GLLB-SC gives Li3PS4 (space group I-42m) an average electron effective mass of 1.30 m0.
PBE gives a sheet of AuCl (+1% biaxial strain in its plane) (remark: doubtful) an average electron effective mass of 2.59 m0.